HSE06@PBE gives InGa2P3 (#8) a theoretical min. direct gap of 1.502 eV.
HSE06 predicts that ZnFeO2 (#123) has a theoretical band gap of 0.00 eV.